## Bi4PdNi2 in C2/m
DFT-r2SCAN results
absorptive part of the interband relative permittivity at 0.5 eV: 106
absorptive part of the interband relative permittivity at 0.75 eV: 65
absorptive part of the interband relative permittivity at 1 eV: 49
absorptive part of the interband relative permittivity at 1.25 eV: 37
absorptive part of the interband relative permittivity at 1.5 eV: 27
absorptive part of the interband relative permittivity at 2 eV: 20

## ZnPt2Ca2 in C2/c
DFT-r2SCAN results
EFG tensor eigenvalue V_zz for Ca: 3.32 ×10²¹ V/m²
η_Q(Ca): 0.66
absolute value of eQV_zz/h at the calcium nucleus: 3.28 MHz
highest NQR transition frequency for Ca: 0.671 MHz
EFG tensor eigenvalue V_zz for Zn: -7.90 ×10²¹ V/m²
η_Q(Zn): 0.38

## La3AlO6 in Cmc21
r2SCAN shifted to the HSE06 gap results
refractive index n_a at 589 nm: 1.95
refractive index n_b at 589 nm: 1.93
refractive index at 589 nm for light polarized along c: 1.94

## Be12Nb in I4/mmm
DFT-r2SCAN results
remark: metallic, and in good metals electrons carry most of the heat
bulk-to-shear modulus ratio: 0.93
compressional wave velocity: 10.6 km/s
S-wave velocity V_S: 7.08 km/s
average elastic wave velocity v_m: 7.74 km/s
T_D: 1122 K
minimum phonon thermal conductivity: 3.3 W/m·K